Simulation summary

[ωB97X-D3(BJ)] gaseous SnMe(CF3)⁺, doublet, cation of: methyl(trifluoromethyl)tin: Hirshfeld charge on Sn = 0.85 e, Hirshfeld fragment charge of the CH3 ligand = 0.10 e, CF3 Hirshfeld charge = 0.05 e, Hirshfeld N_α − N_β for the Sn atom = 0.57, Hirshfeld spin population of the methyl group = 0.17, spin population on CF₃ (Hirshfeld) = 0.26
[r2SCAN+rVV10] H/Si(110) at a coverage of one H on every top-layer Si atom, etch step (*Si)(*SiH)SiF2 + HF(g) + NH3(g) → (*SiH)SiF3 + *SiH + NH3(g) (HF breaking the Si-Si back bond, with NH3 as the proton's relay; once the site has reacted with 1 HF), 1.25 nm² cell: new Si-F bond length in the product = 1.59 Å, new Si-H bond length in the product = 1.49 Å
[r2SCAN] ordered Hf0.5Zr0.5O2 [Pc], oxygen–silicon complex (O_i–Si_Hf), polar orthorhombic phase, Hf and Zr in alternate (001) planes, charge 0, atom: Si with 6 O at 1.74 to 1.89 Å, part of the defect: ground-state partial charge on silicon from Bader analysis = 3.20 e
[HSE06 on r2SCAN geometries] amorphous In-Zn oxide (In:Zn = 1:1), O atom (bonded to 3 In and 1 Zn; 2.43 Å from the defect) at an O vacancy holding one H (charge +1; as H on metal; the missing O was bonded to 3 In and 1 Zn; nearest metals In at 2.0 Å, In at 2.3 Å, In at 2.5 Å, Zn at 2.6 Å and Zn at 2.6 Å) (remark: such values missed their lab check; a learned potential made the glass): ¹⁷O quadrupolar coupling constant C_Q = -2.83 MHz
[r2SCAN] amorphous oxide of In and Zn in the atomic ratio 1:5, O atom (bonded to 1 In and 3 Zn; 3.12 Å from the defect) at interstitial H (charge -1; as H on metal; nearest metals Zn at 1.6 Å, In at 2.1 Å, Zn at 2.6 Å, Zn at 3.2 Å and Zn at 3.2 Å) (remark: such values missed their lab check; a learned potential made the glass; usually not the lowest form at this charge): ¹⁷O quadrupolar coupling constant C_Q = -1.50 MHz, asymmetry parameter of the nuclear quadrupole interaction = 0.45
[ωB97M-V//ωB97X-D3(BJ)] gas-phase dissociative electron attachment e⁻ + AlMe(OMe)2 → AlMe(OMe) + OCH3⁻ (remark: not checked against measurements): thermochemical onset at 0 K = 3.49 eV
[r2SCAN] a-InGaZnO4 (cooling rate 270 K/ps), O atom (bonded to 2 In and 1 Zn; 2.68 Å from the defect) at interstitial H (charge -1; as a hydroxyl; nearest metals Zn at 2.4 Å, Zn at 2.5 Å, In at 2.7 Å, In at 2.8 Å and Ga at 3.2 Å) (remark: such values missed their lab check; a learned potential made the glass; metals trap two of the electrons, and in HSE06 such forms are almost never as stable as charge +1): ¹⁷O quadrupolar coupling constant C_Q = 4.45 MHz, asymmetry parameter of the nuclear quadrupole interaction = 0.75
[r2SCAN+rVV10] amorphous phase of HfAl2O5, reaction Al-O + NH3 → Al-NH2 + H-O of one molecule with one Al-O bond, at one 1.83 Å bond picked for a low transition state and for a low product, with the attacked Al bonded to 4 O, and the leaving O to 2 Al and 1 Hf at angles of 109° and 132° to the bond, before the molecule comes (remark: a learned potential made the glass): net charge on the attacked Al by Bader partitioning = 2.50 e, net atomic charge of the leaving O from Bader analysis = -1.57 e
[r2SCAN] substitutional N at the O site in a-InGaZnO with In:Ga:Zn = 4:2:3, at an O site originally bonded to Zn at 1.90 Å, In at 2.05 Å, In at 2.19 Å (remark: a learned potential made the glass; not checked against measurements, and a related check on crystals missed; a single hole may be bound too weakly; one site in one model; may include the glass's own relaxation): E_CBM - E(0/+) = 0.30 eV, E_CBM - E(−/0) = 0.35 eV, E(0/+) - E_VBM = 0.84 eV, E(−/0) - E_VBM = 0.79 eV
[TASK] H_i near the a-Al2O3/a-InGaZnO4 interface, 0.5 Å into the amorphous InGaZnO4 from interface 1, bonded to 1 O at charge +1, bonded to 1 Ga + 1 Zn at charge -1 (remark: one site in one model; one charge is only metastable; the same calculation in HSE06 missed its lab check): (+1/0) charge transition level above the a-InGaZnO4 VBM = 5.41 eV, (+1/-1) charge transition level above the a-InGaZnO4 VBM = 3.07 eV
[PBEsol] wurtzite AlN with 16.7% Fe on the cation sublattice, stress-free, one quasi-random Al40Fe8N48 cell (remark: not checked against measurements; an electronic state is unsure): a lattice parameter = 3.131 Å, unit-cell parameter c = 5.013 Å
[r2SCAN with HSE06 band edges] rhombohedral yttrium oxyfluoride, nitrogen in an interstitial position, in the growth that favours it most, with chemical potentials relative to the elements of -1.03 eV for N (remark: a lower state may be missing; an unsure finite-size correction; not checked against measurements): charge-state +3 formation energy (E_F at the VB maximum) = 0.19 eV
[transition-state theory on HSE06-D3(BJ)//r2SCAN+rVV10] amorphous SiO2 with 4.1 OH/nm², reaction O-H* + GeCl4 → O-GeCl3* + HCl, 1.45 nm² cell, gas at 10 Pa (remark: not checked against measurements; one patch of a glass that a learned potential made; the slab has a lower form): E_a for desorption of the gaseous product (Arrhenius, 250 °C) = 0.28 eV, decadic logarithm of the rate constant for release of the gaseous product from the surface in s⁻¹ at 250 °C = 12.5
[r2SCAN+rVV10] otherwise H-terminated 4H-SiC(000-1) with bilayer steps, reaction SiF4(g) → SiF3* + F* (dissociative adsorption; SiF3 goes to the C atom and F to the Si atom) at an atom of a step's edge and a top atom bonded to it (bare Si and bare C), 2.62 nm² cell: zero-point energy correction to the reaction energy from the separated reactants to the product = 0.05 eV
[r2SCAN] Al3Hf [I4/mmm], off-center Cl on Hf's site, D022 structure (remark: not checked against measurements): ΔE_f relative to the most stable Cl site (Al-rich limit set by E_f = 0 for a native defect) = 0.00 eV, ΔE_f relative to the most stable Cl site (Hf-rich limit set by E_f = 0 for a native defect) = 2.76 eV, defect formation energy relative to the lowest-energy Cl site, with chemical potentials halfway between their extremes = 1.14 eV
[r2SCAN+rVV10] H-containing amorphous SiOCN (11 at.% H, simulated as Si40O40N18C10H14), one H2 molecule, at one cell's bottleneck, in a ring of 7 Si, 2 N and 5 O atoms, centred 1.76 Å from the nearest atom of the undisturbed glass, closest contact H to O 2.10 Å (remark: not checked against measurements; the glass is a bond-switching model): permeation barrier (highest point on the lowest-barrier path through the glass, relative to the free gas) = 0.95 eV, overall diffusion barrier along the optimal minimum-energy path (MEP) through the glass, referenced to the lowest-energy site = 1.08 eV, ΔZPE (permeation barrier) = 0.15 eV
[r2SCAN] sinoite (disilicon dinitride oxide), platinum substitutional on silicon (remark: the spin is unsure): number of unpaired electrons (q = +2) = 0.0, number of unpaired electrons (q = +1) = 1, number of unpaired electrons (q = 0) = 0.0, number of unpaired electrons (q = -1) = 1, number of unpaired electrons (q = -3) = 1, number of unpaired electrons (q = -4) = 0.0
[r2SCAN-D4/SMD//B3LYP-D4] the aqueous cleavage of the Si-O bond of Si(OH)3-OAl(OH)2(H2O) (a cluster model of a silicate of Al) by F⁻, 3 further explicit waters, etchant at 1 mol/L, associative path (remark: this method missed its lab check; the change with temperature is unreliable; the metal has fewer neighbors than in many solids, so may react far more easily than its film; the metal may hold too few waters; forms with a further bridge, which can be much lower, were left out): per-bond log10 TST rate (rate in s⁻¹) for 1 M etchant at T = 80 °C = 2.7
[scalar-relativistic r2SCAN] isolated neutral Ca–Pb atom pair, lowest electronic state found, head-on collision, by centre-of-mass energy (remark: not checked against measurements; lacks spin-orbit coupling, which matters here): r_min at 1 eV = 2.257 Å, r_min at 3 eV = 2.087 Å, r_min at 10 eV = 1.790 Å, r_min at 30 eV = 1.494 Å, r_min at 100 eV = 1.169 Å
[r2SCAN+rVV10] CO2 adsorbed on the fluorinated m-ZrO2(-111) surface with a surface F density of 18.0 nm⁻², coverage 0.75 per nm², intact (remark: the surface is metastable, as it has a lower form): shortest O-Zr bond length between adsorbate and surface = 2.66 Å, maximum change in C–O bond length upon adsorption = 0.010 Å
[B3LYP-D4/C-PCM] the third transition state in the aqueous cleavage of the Si-O bond of Si(OH)3-OHf(OH)3 (a cluster model of a silicate of Hf) by OH⁻, 3 further explicit waters, etchant at 1 mol/L, associative path; at this point: Si-O breaks: Si–O distance to the leaving group = 2.297 Å, absolute value of the imaginary frequency = 174 cm⁻¹
[rev-vdW-DF2] cleavage of oxygen from surface-bound WOCl4, with WCl4 and O both staying adsorbed, on tetragonal WSi2(112) terminated by silicon (remark: the surface itself rearranges; a lower path, on which other bonds change too, may exist; a reactant or product has no intact minimum): length of the breaking W-O bond in the transition state = 2.21 Å, magnitude of the imaginary vibrational wavenumber at the saddle point, slab kept rigid = 114 cm⁻¹, net atomic Bader charges summed over the adsorbate in the transition state = -2.49 e, ΔZPE‡ (forward) = -0.03 eV
[r2SCAN+rVV10 on r2SCAN geometries] Al (aluminum) [Fm-3m], cleavage fracture on a (111) plane decorated with Ta_Al substitutional defects, 3.63 Ta per nm² or 1 per 4 primitive cells of the plane, neutral cell, cut between atomic planes 2.30 Å apart (remark: not checked against measurements): change in unrelaxed cleavage energy per Ta atom with respect to the pristine crystal = 0.66 eV, σ_max of the rigid traction–separation curve (estimated at the r²SCAN peak position) = 16.4 GPa, relative change in peak traction compared with the pure crystal, estimated at the r2SCAN peak opening = 17.1 %
[HSE06-D3(BJ)//r2SCAN+rVV10] In2O3 in its bulk form [Ia-3], etch reaction 1/2 In2O3(s) + 3 CF3COOH(g) → In(CF3COO)3(g) + 1.5 H2O(g) (remark: only r2SCAN+rVV10 has a lab check's verdict): overall energy of reaction per atom etched = 0.54 eV
[r2SCAN with spin–orbit coupling + Boltzmann transport with a constant relaxation time] Zr2Ni12P7 [P-6], r2SCAN structure (remark: the same calculation in r2SCAN missed its lab check on Hall coefficients for a constant mean free path; the mean Hall coefficient's sign depends on the scattering that is assumed; so anisotropic that a polycrystal's value can lie far from the mean): weak-field ordinary Hall coefficient at 295 K with the magnetic field along the a axis = 5.96 ×10⁻¹⁰ m³/C, ordinary Hall coefficient R_0 in the low-field limit (T = 295 K, H ∥ c, negative for electrons) = -3.46 ×10⁻¹⁰ m³/C, ordinary R_H at 295 K (low-field limit, directional average, negative if electron-like) = 2.82 ×10⁻¹⁰ m³/C
[LAK with a full core hole on r2SCAN geometries] amorphous In-Ga-Zn oxide (In:Ga:Zn = 5:1:3), O atom (of a hydroxyl; neighbours Zn at 2.03 Å (which has 4 O), In at 2.36 Å (6 O), In at 2.39 Å (6 O); H at 0.969 Å; 0.97 Å from the defect) at interstitial H (charge +1; as a hydroxyl; nearest metals Zn at 2.4 Å, In at 2.7 Å, Ga at 2.8 Å, In at 2.8 Å and Zn at 3.0 Å), 1 eV broadening, energy scale calibrated to ZnO's measured peak (remark: not checked against measurements; a learned potential made the glass): O K-edge XANES peak height (absolute cross section, peak 1 of 2) = 1.30 Mb, O K-edge XAS peak cross-section (peak 2 of 2) = 0.79 Mb
[PBEsol on rescaled r2SCAN geometries] NiAl (nickel monoaluminide) [Pm-3m], freestanding 1.21 nm (110) film, 6 atomic layers, with 8.6 O atoms/nm² adsorbed in an ordered layer on the top face, 300 K, current along [1-10] (remark: not checked against measurements): ballistic conductance divided by width (G_b/W) = 7.70 G₀/nm, ballistic conductance per unit cross-sectional area = 0.491 ×10¹⁵ S/m², area-normalized ballistic conductance relative to bulk = 0.476, conductivity ratio σ/σ_bulk assuming equal, constant relaxation times = 0.321, ballistic conductance normalised by that of the bare film for the same transport direction = 0.552
[ωB97X-D3(BJ)] the gas-phase oxidative addition Rh(hfac)(CO)2 + SiH4 → RhH(SiH3)(hfac)(CO)2, hfac: hexafluoroacetylacetonate: Hirshfeld charge q_Rh in reactant 1 = 0.25 e, second reactant's reacting Si–H bond length = 1.48 Å, Mayer bond order (MBO) of the reactive Si–H bond in the second reactant = 0.96, silicon partial charge in reactant 2 (Hirshfeld scheme) = 0.29 e
[HSE06 at r2SCAN's lattice] beta-silicon nitride [P63/m], silicon–germanium complex (Si_N–Ge_Si), charge +3, Cs symmetry, local vibrational mode: the highest of 4, mainly a stretch of N-Si (remark: may lie within the host's longitudinal optical band): harmonic frequency = 1144 cm⁻¹
[RPBE//rev-vdW-DF2] an adlayer of atomic I on Mo/N-terminated β-Mo2N(001), 1.08 nm² cell (remark: not checked against measurements): E_f per adsorbate at 0.9 nm⁻² (average, referenced to I2(g)) = -2.06 eV, E_f per adsorbate at 1.9 nm⁻² (average, referenced to I2(g)) = -2.06 eV, E_f per adsorbate at 2.8 nm⁻² (average, referenced to I2(g)) = -1.97 eV, E_f per adsorbate at 3.7 nm⁻² (average, referenced to I2(g)) = -1.92 eV, E_f per adsorbate at 4.6 nm⁻² (average, referenced to I2(g)) = -1.85 eV, E_f per adsorbate at 5.6 nm⁻² (average, referenced to I2(g)) = -1.79 eV
[B2GP-PLYP-D3(BJ)//ωB97X-D3(BJ)] the gas-phase dissociative ionization e⁻ + RuF3(NH2) → RuF3⁺ + NH2 + 2 e⁻ (remark: not checked against measurements; a ground state's spin is unsure): thermochemical onset at 0 K = 12.99 eV
[r2SCAN+rVV10] perovskite SrTiO3 with 3 Sn for Ti in 8 formula units, one quasi-random cell, stress-free (remark: not checked against measurements): energy with respect to 0.625 SrTiO3 + 0.375 SrSnO3 in their perovskite phases = 32.3 meV per formula unit